Simulation summary

compound	system	functional	remark	result
non-crystalline InGaZnO4 formed by cooling at 270 kelvin per picosecond	Ga atom (bonded to 4 O at 1.78 to 1.89 Å), sample 7, generated by quenching, no defect introduced	r²SCAN	such values missed their lab check; a learned potential made the glass	quadrupole interaction constant C_Q of the ⁷¹Ga nucleus -19.6 MHz; EFG asymmetry parameter η 0.41
amorphous Ga2O3	Ga atom (bonded to 4 O; 3.73 Å from the defect) at interstitial H (charge +1; as a hydroxyl; nearest metals Ga at 2.4 Å, Ga at 2.5 Å, Ga at 2.6 Å, Ga at 2.7 Å and Ga at 3.2 Å)	LAK on r2SCAN geometries	such values missed their lab check; a learned potential made the glass	quadrupole interaction constant C_Q of the ⁷¹Ga nucleus -15.6 MHz